First-principles data

cleavage of CH3OH* into CH2OH* and H* on the (111) face of rhodium predosed with 2.5 Me-amd per square nanometre, 1.57 nm² cell, Me-amd: N,N'-dimethylacetamidinate by rev-vdW-DF2 (remark: this method missed its lab check on clean surfaces' barriers; it binds differently on the clean surface; the clean surface's cell may differ in width) => energy of the transition state less that on the clean surface, both relative to the gas 0.06 eV
the reaction HCHO* → CH2* + O* on Ru(0001) precovered with 0.6 cymene per nm², 1.59 nm² cell, cymene: p-cymene by optB88-vdW//rev-vdW-DF2 (remark: the same calculation in rev-vdW-DF2 missed its lab check on clean surfaces' barriers; the clean surface's cell may differ in width) => energy of the transition state less that on the clean surface, both relative to the gas 0.02 eV
splitting of surface-bound CH3CH(CH3)OH into surface-bound CH3C(CH3)OH and H on the molybdenum (110) surface already carrying 2.3 ethylcyclopentadienyl ligands per square nanometer, surface cell area 1.75 nm² by r2SCAN+rVV10//rev-vdW-DF2 (remark: the same calculation in rev-vdW-DF2 missed its lab check on clean surfaces' barriers; the clean surface's cell may differ in width) => energy of the transition state less that on the clean surface, both relative to the gas 0.85 eV
reaction Ir(MeCp)(chd)* → Ir(MeCp)* + chd* on Ir(111) precovered with 5.6 CO per nm², 1.61 nm² cell, chd: 1,3-cyclohexadiene by rev-vdW-DF2 (remark: this method missed its lab check on clean surfaces' barriers; the clean surface's value is doubtful; DFT didn't follow the whole path; it binds differently on the clean surface) => energy of the transition state less that on the clean surface, both relative to the gas -0.43 eV